First-principles data

With optB88-vdW//r²SCAN+rVV10, we obtain for the reaction Ru(tmm)(CO)3 → C7H5O3Ru* + H* (by C-H scission; Ru(tmm)(CO)3 = tricarbonyl(trimethylenemethane)ruthenium) on Cu2O(100) with 5.6 bridging OH per nm² (a model of copper's native oxide) (1.43 nm² cell) (remark: r2SCAN+rVV10 missed its lab check on barriers; a lower path may exist) an activation barrier (from the adsorbed state) of 1.59 eV and a transition-state energy (relative to the separated reactants) of 0.85 eV.